r²SCAN+U run on Na2Li3CoO4 (space group Pnnm) finished: electrons per atom (filled shells, Co 3d) = 6.9, band centre from the valence band top (filled shells, Co 3d) = -4.34 eV, electrons per atom (filled shells, O 2p) = 5.3, band centre from the valence band top (filled shells, O 2p) = -2.11 eV